{"compound": "AsFeOsSb₃", "space_group": "Pm", "system": "uniaxial strain ε = +1.5% along [010]", "method": "GGA-PBEsol", "electronic density of states near the Fermi level (within about 0.2 eV) [states/eV per atom]": 0.376, "energy relative to the unstrained structure [meV per atom]": 2.656, "uniaxial stress σ (positive in tension) [GPa]": 2.712}